First-principles data

- C24H20N4O4 in P-1: r2SCAN+rVV10 band gap pressure coefficient -117 meV/GPa, theoretical volume deformation potential of the band gap aV 1.63 eV, theoretical change in the smallest direct energy gap per unit volumetric strain 1.51 eV, bulk modulus under hydrostatic loading 13.9 GPa
- La2CuSn in P21/m, 119Sn Mössbauer spectrum: DFT (r2SCAN) Sn isomer shift relative to CaSnO3 or SnO2 1.85 mm/s, ΔEQ(Sn) -0.30 mm/s, principal component of the electric field gradient at the tin site 3.62 ×10²¹ V/m², quadrupole asymmetry parameter for tin 0.21
- MnNiAs in P-62m: DFT (r2SCAN) largest local spin moment inside an integration sphere 3.79 Bohr magnetons
- YSc2Hf in C2/m: DFT (r2SCAN) plasma frequency 1.93 eV, rms electron group velocity at EF 1.99 ×10⁵ m/s, resistivity–mean free path product (ρλ) 28.3 ×10⁻¹⁶ Ω m², ωp,min 1.52 eV, plasma frequency along the direction where it is highest 2.47 eV, product of resistivity and electron mean free path along the most favourable axis 18.1 ×10⁻¹⁶ Ω m²
- Y5IrSe4 in I4/mmm: DFT (r2SCAN) cell volume per atom 24 Å3/atom
- NbVRh6 in P4/mmm: DFT (r2SCAN) niobium 4d occupation number per atom 4.0, centroid of the occupied Nb 4d PDOS (EF = 0) -3.33 eV, vanadium 3d occupation number per atom 3.7, centroid of the occupied V 3d PDOS (EF = 0) -2.43 eV, rhodium 4d occupation number per atom 8.2, centroid of the occupied Rh 4d PDOS (EF = 0) -3.14 eV
- ZnBeS2 in Cm: r2SCAN shifted to the HSE06 gap energy at which direct absorption first reaches 1 per micrometre 4.72 eV, theoretical absorption onset relative to the band gap 0.23 eV, energy at which direct absorption first reaches 10 per micrometre 5.52 eV, direct optical absorption coefficient α at λ = 589 nm 0.00 per μm, η_max of an ideal 0.5 μm thick solar cell (direct transitions only) 0.0 %
- Li3GdSb2 in P-3m1: DFT (r2SCAN) gadolinium 5d occupation number per atom 2.0, gadolinium 4f occupation number per atom 7.1, occupied Gd 4f band centre relative to the VBM -6.00 eV, antimony 5s occupation number per atom 1.6, occupied Sb 5s band centre relative to the VBM -9.25 eV, antimony 5p occupation number per atom 4.4